First-principles data

* Sn3SiS8, neutral S vacancy (site 2 of 3) in a sheet, 24-atom cell: HSE06@PBE calculated ε(lowest unoccupied) − ε(highest occupied) 1.173 eV